{"formula": "Fe3Co2Ga3", "sg": "R3m", "xc": "DFT-r2SCAN", "enthalpy of formation [eV atom⁻¹]": -0.1}
{"formula": "PtS2 monolayer in contact with Pt (100)", "xc": "r2SCAN+rVV10", "unrelaxed W_sep [J m-2]": 1.90, "interlayer distance [Å]": 2.08, "work function Φ of the contact [eV]": 5.82, "VL shift on addition of the two-dimensional layer [eV]": -0.436}
{"formula": "bilayer with MgPSe3 on top of In2Se3-down", "xc": "r2SCAN+rVV10", "binding energy per unit area [meV/Å²]": 11.8, "interlayer distance [Å]": 3.58, "dipole-induced potential step at the interface [eV]": -0.0279}
{"formula": "R-3m Bi2GeTe4(0001) on Pm-3m PbTiO3(110)", "xc": "r2SCAN+rVV10 with HSE06 band edges", "ΔEv (Bi2GeTe4 relative to PbTiO3) [eV]": 1.24, "ΔEc (Bi2GeTe4 relative to PbTiO3) [eV]": -1.12}
{"formula": "orthorhombic ZnSiN2", "sg": "Pna21", "xc": "derived from HSE06 and from an estimate of the branch point (r2SCAN)", "shifted CNL position E_CNL − EV [eV]": 2.915}
{"formula": "RhGe/InAs (110) interface", "xc": "DFT-r2SCAN", "interfacial energy γ [J m-2]": 0.661}
{"formula": "hexagonal MoTe2 (0001) covered by CsAgO (110)", "xc": "r2SCAN+rVV10 with HSE06 band edges", "ΔEv (CsAgO relative to MoTe2) [eV]": 0.199, "ΔEc (CsAgO relative to MoTe2) [eV]": 1.72}
{"formula": "film of Mg (0001) on TiW (111) [bcc (111)], lattice match 3", "xc": "r2SCAN+rVV10", "work of separation per unit area [J m-2]": 2.80, "minimum interfacial distance [Å]": 2.75, "Φ(Mg) − Φ(TiW) [eV]": -0.656}
{"formula": "P63/mmc MoSe2(0001) on I41/amd HfSiO4(100)", "xc": "r2SCAN+rVV10 with HSE06 band edges", "ΔEv (MoSe2 relative to HfSiO4) [eV]": 3.46, "ΔEc (MoSe2 relative to HfSiO4) [eV]": -2.43}
{"formula": "film of Sc2O3 (110) on ScAlN2 (010) [wurtzite (10-10)], lattice match 2", "xc": "r2SCAN+rVV10", "work of separation per unit area [J m-2]": 2.73, "minimum interfacial distance [Å]": 2.06, "interfacial dipole shift [eV]": 0.0969}
{"formula": "ScPdSn", "sg": "P-62c", "xc": "DFT-r2SCAN", "G-modulus [GPa]": 55, "elastic modulus (E) [GPa]": 143}
{"formula": "Sc6Co2Si", "sg": "Immm", "xc": "DFT-r2SCAN", "G-modulus [GPa]": 45, "elastic modulus (E) [GPa]": 114}
{"formula": "R-3m Bi(01-12) on F-43m AlSb(110)", "xc": "r2SCAN+rVV10 with HSE06 band edges", "remark": "this method failed a lab check: a barrier's change between two metals on one substrate", "electron injection barrier [eV]": 1.11, "hole injection barrier [eV]": 0.448}
{"formula": "film of Cu (110) on cubic ZrO2 (110), lattice match 4", "xc": "r2SCAN+rVV10", "minimum interfacial distance [Å]": 2.01, "interfacial dipole shift [eV]": 1.38}
{"formula": "amorphous Y0.5Zr0.5O1.5N0.17 in contact with 4H-SiC", "xc": "r2SCAN with hybrid band edges", "remark": "a learned potential made the glass; this method failed a lab check: barrier for electrons", "ΔEc (Y0.5Zr0.5O1.5N0.17 relative to 4H-SiC) [eV]": -0.0560}
{"formula": "F-43m YNiBi(110) on P21/c SrNb2O6(010)", "xc": "r2SCAN+rVV10 with HSE06 band edges", "ΔEv (YNiBi relative to SrNb2O6) [eV]": 4.32, "ΔEc (YNiBi relative to SrNb2O6) [eV]": 0.0339}
{"formula": "PbTi0.25Zr0.75O3/SrTi0.25Zr0.75O3 interface on PbTi0.25Zr0.75O3(001)", "xc": "a dielectric-dependent hybrid+SOC", "remark": "this method failed a lab check: barrier for electrons", "ΔEc (SrTi0.25Zr0.75O3 relative to PbTi0.25Zr0.75O3) [eV]": 0.379}
{"formula": "film of TiAl3 (101) on YNbO4 (010)", "xc": "r2SCAN+rVV10", "minimum interfacial distance [Å]": 1.83, "interfacial dipole shift [eV]": 0.124}
{"formula": "film of Hf5Te4 (100) on HoTl (110)", "xc": "r2SCAN+rVV10", "work of separation per unit area [J m-2]": 1.10, "minimum interfacial distance [Å]": 2.88, "Φ(Hf5Te4) − Φ(HoTl) [eV]": -0.389}
{"formula": "Fm-3m MgS(100) on P2/c InNbO4(110)", "xc": "r2SCAN+rVV10 with HSE06 band edges", "ΔEv (MgS relative to InNbO4) [eV]": 1.93, "ΔEc (MgS relative to InNbO4) [eV]": 0.892}
{"formula": "amorphous La0.5Ta0.5O1.71N0.19 on 4H-SiC", "xc": "dielectric-dependent PBE0", "remark": "a learned potential made the glass", "calculated dielectric film band gap (Eg) [eV]": 4.93}
{"formula": "Ni (111)/HfO2 (001) (baddeleyite type) stack", "xc": "r2SCAN+rVV10", "remark": "this method failed a lab check: a work of adhesion's change between two substrates", "interface separation energy [J m-2]": 1.63, "W_adh (upper limit 2 × metal surface energy) [J m-2]": 1.63, "equilibrium contact angle [°]": 110}
{"formula": "Nb(110) on ZrO2(101) (tetragonal zirconia structure)", "xc": "r2SCAN+rVV10 with HSE06 band edges", "electron injection barrier [eV]": 1.38}
{"formula": "Ge (111) covered by SrWO4 (112), lattice match 2", "xc": "r2SCAN+rVV10 with HSE06 band edges", "ΔEv (SrWO4 relative to Ge) [eV]": -4.27, "ΔEc (SrWO4 relative to Ge) [eV]": 1.01}
{"formula": "film of Pt (111) on AgTaF6 (102)", "xc": "r2SCAN+rVV10", "remark": "this method failed a lab check: work of separation", "work of separation per unit area [J m-2]": 0.757}
{"formula": "P4/mmm MnIr(112) on Fm-3m Au(111)", "xc": "r2SCAN+rVV10", "work of separation per unit area [J m-2]": 3.12, "minimum interfacial distance [Å]": 2.65, "Φ(MnIr) − Φ(Au) [eV]": -0.847}
{"formula": "Ti4ZnN2", "sg": "Cmcm", "xc": "DFT-r2SCAN", "B0 [GPa]": 193}
{"formula": "SrP3", "sg": "C2/m", "xc": "an estimate of the branch point (r2SCAN+rVV10)", "charge neutrality level (CNL) measured from the top of the valence band [eV]": -0.20}
{"formula": "film of K (100) on AlGa3N4 (010) [wurtzite (11-20)]", "xc": "r2SCAN+rVV10", "remark": "this method failed a lab check: work of separation", "work of separation per unit area [J m-2]": 0.641}
{"formula": "film of Au (100) on KN3 (001)", "xc": "r2SCAN+rVV10", "remark": "this method failed a lab check: work of separation", "work of separation per unit area [J m-2]": 0.371}
{"formula": "film of Sn (100) on PoO2 (111)", "xc": "r2SCAN+rVV10", "minimum interfacial distance [Å]": 2.11, "interfacial dipole shift [eV]": 0.302}
{"formula": "film of ErSb (100) on MoO3 (100)", "xc": "r2SCAN+rVV10", "minimum interfacial distance [Å]": 2.17, "interfacial dipole shift [eV]": -2.45}